DFT results

Al7BN8 [Cm], Al on B's site, in the growth that favours it most
functional: r²SCAN with HSE06 band edges
remark: further charges may be stable; Its formation energy is below zero at every Fermi level, so either the crystal takes up this defect in bulk, or a competing phase that would limit it isn't listed
formation energy in the 0 charge state with the Fermi level at the valence band maximum: -2.35 eV

rutile GeO$_{2}$ [P4$_{2}$/mnm], complex formed by a germanium vacancy defect and antimony on the germanium site
functional: HSE06
remark: v_Ge can rearrange into a lower defect
binding energy of the complex (energy cost of separating the pair) for (Sb$_{Ge}$–Vac$_{Ge}$)′′ formed from Sb$_{Ge}^{•}$ + Vac$_{Ge}$′′′: 1.72 eV

monoclinic Mg$_{5}$Zn$_{2}$ (20$\bar{1}$) [C2/c], outermost layer MgZn, subsurface Mg
functional: r2SCAN
perpendicular relaxation of the outermost zinc atoms away from the slab's central plane: -0.05 Å
perpendicular relaxation of the outermost magnesium atoms away from the slab's central plane: -0.12 Å

cubic Cd$_{3}$BeTe$_{4}$ [P$\bar{4}$3m], antisite cadmium on the tellurium sublattice
functional: r²SCAN+rVV10 with HSE06 band edges
photoluminescence linewidth at 300 K for recombination of a conduction-band electron with the defect in charge state +1: 0.43 eV

orthorhombic Pb$_{3}$ZrTi$_{2}$O$_{9}$ [Pmm2], manganese on the zirconium site
functional: r²SCAN with HSE06 band edges
remark: further charges may be stable
zero-phonon transition energy for electron capture by the q = 0 defect: 1.71 eV
d$_{FC}$ (electron capture, initial charge state 0): 1.14 eV
average phonon energy for electron capture in charge state 0: 60 meV
S (Huang–Rhys, lower bound) for e⁻ capture at q = 0: 18.9
classical barrier for nonradiative electron capture in the 0 charge state: 0.07 eV

rhombohedral Sr$_{6}$ScGa(BO$_{3}$)$_{6}$ (31$\bar{4}$2) [R$\bar{3}$], outermost layer SrO (out of Sr$_{2}$B$_{3}$O$_{4}$), subsurface half a layer of O, half a layer of O, SrB$_{3}$O$_{3}$ (out of Sr$_{2}$B$_{3}$O$_{4}$) and SrO, from the bulk band edges
functional: r2SCAN
ionization potential (IP): 5.92 eV

MgGeS3 [P21/c]
functional: r²SCAN+rVV10
E$_{exfol}$: 13.0 meV/Å^2
exfoliation energy E$_{exf}$: 37 meV atom⁻¹
IE (monolayer): 6.93 eV
depth of the monolayer conduction band minimum below the vacuum level: 3.80 eV
monolayer thickness between outermost atomic centers: 7.90 Å

monoclinic Cu$_{2}$HgSiTeS$_{3}$ [Cm], lithium on the mercury site, in the growth that favours it most
functional: r²SCAN with HSE06 band edges
remark: further charges may be stable
E$_{form}$ (E$_{F}$ at midgap): -0.32 eV

antipolar orthorhombic ZrO$_{2}$, neutral zirconium vacancy defect, Zr-rich
functional: r2SCAN
ΔE$_{f}$: 15.67 eV

monoclinic InBrF [C2/m]
functional: r²SCAN+rVV10
atomic volume: 25.4 A^3/atom

orthorhombic CrF$_{5}$ (100) [Pbcm], outermost layer F, subsurface F and Cr, from the bulk band edges
functional: r²SCAN+U+rVV10
ionization potential (IP): 9.29 eV

monoclinic TeSe$_{5}$ [C2], bromine on the selenium site, site 4c at 0.11 0.61 0.34
functional: HSE06
transition level ε(1+/0) measured from the VBM: 0.76 eV
donor ionization energy (1+/0): 0.62 eV
acceptor ionization energy (0/1-): 0.96 eV
transition level ε(0/1-) measured down from the CBM: 0.42 eV